Computed values

When orthorhombic Sn₂SiGe₃ in No. 44 (-1% biaxial strain in the (001) plane) is calculated with GFN1-xTB (tight binding), the energy relative to the unstrained structure is 1.424 meV/atom and the mean in-plane normal stress in the tension-positive convention is -0.893 GPa.

We ran HSEsol on InBP2 in P-4m2 and found that its calculated minimum direct energy gap is 1.133 eV.

When monoclinic Zr₅CN₄ in No. 12 is calculated with DFT-r2SCAN, the density of states within about 0.2 eV of the Fermi energy is 0.290 states/eV per atom.

We ran DFT-PBE on tetragonal ZrHfBiLiO₆ in No. 82 and found that its density is 7.224 g/cc, its nearest-neighbor distance averaged over all atoms is 2.163 Å, its a-axis length is 5.684 Å, its lattice parameter c is 8.275 Å and its avg. NN distance at the Bi site (4 neighbors) is 2.421 Å.

We ran GFN1-xTB (tight binding) on rhombohedral GeSi₃ in No. 160 and found that its mean atomic volume is 22.5 Å3/atom.

When tetragonal InScYN₃ in No. 107 is calculated with DFT-r2SCAN (remark: without LO-TO splitting), the top zone-centre optical mode is 594 1/cm.

When tetragonal Al₂Co₄NbTi in No. 115 (-1% biaxial strain in the (001) plane) is calculated with DFT-PBEsol (remark: doubtful: the average over energy may be far from the value at the Fermi level itself, and can even change the other way), the density of states within about 0.2 eV of the Fermi energy is 0.885 states/eV per atom.

We ran DFT-PBE on orthorhombic SnSiO₄ in No. 65 (+1% biaxial strain in the (010) plane) and found that its longest center-to-vertex distance in the Si coordination polyhedron is 1.892 Å and its εzz (z normal to the (010) plane) is -0.209 %.

We ran optB88-vdW on hexagonal Nb₅P₆ in No. 193 (remark: doubtful: it includes the strain energy of another functional's geometry) and found that its E_f is -0.68 eV atom⁻¹.

When cubic Zn₃CdTe₄ in No. 215 is calculated with SevenNet-0 (machine-learned potential), the isotropic shear modulus μ (Hill approximation) is 14.04 GPa, the E_Hill is 37.78 GPa, the elastic stiffness coefficient c11 is 52.55 GPa, the elastic stiffness coefficient c12 is 34.95 GPa and the elastic stiffness coefficient c44 is 19.19 GPa.

We ran DFT-PBEsol on orthorhombic ZrHf₂Cr₃N₆ in No. 38 (at 12 GPa) and found that its longest center-to-vertex distance in the Zr coordination polyhedron is 2.287 Å and its volumetric strain is -4.150 %.

We ran DFT-HSE06 on a two-dimensional crystal of SnI₂ (on the lattice of PbI2) and found that its calculated VBM–CBM gap is 2.67 eV.